Computed values

1. Cu3Zn3In (space group P3m1): r2SCAN magnetic moment per atom 0.00 μB per atom
2. Bi2NiS5 (space group P1): r2SCAN+rVV10 magnetic moment per atom 0.00 μB per atom
3. SrMnWO6 (space group Pmmm): r2SCAN+U magnetic moment per atom 0.00 μB per atom
4. Ti5V14O24 (space group P-3m1): r2SCAN+U magnetic moment per atom 0.00 μB per atom
5. Si2Te3 (space group P1): rev-vdW-DF2 magnetic moment per atom 0.00 μB per atom
6. Mo2CrB2 (space group P4/mbm): PBEsol magnetic moment per atom 0.00 μB per atom
7. InTiF4 (space group Pnna): r2SCAN+U magnetic moment per atom 0.00 μB per atom
8. Nb3SbS6 (space group Amm2): r2SCAN+rVV10 magnetic moment per atom 0.00 μB per atom
9. Co3Mn4SiO13(OH)3 (space group P1): r2SCAN+rVV10 magnetic moment per atom 0.00 μB per atom
10. IrO2 (space group P42/mnm): r2SCAN magnetic moment per atom 0.00 μB per atom
11. Ni2Pd3 (space group C2/m): r2SCAN magnetic moment per atom 0.55 μB per atom
12. MoRh2Cu (space group P2/m): r2SCAN magnetic moment per atom 0.00 μB per atom
13. Ta5Ge (space group P-3c1): r2SCAN magnetic moment per atom 0.00 μB per atom
14. Hf2TiO6 (space group P321): r2SCAN magnetic moment per atom 0.00 μB per atom
15. MoSbS4 (space group P-1): r2SCAN+rVV10 magnetic moment per atom 0.00 μB per atom
16. ScPd4Ga3 (space group R3): revTPSS magnetic moment per atom 0.00 μB per atom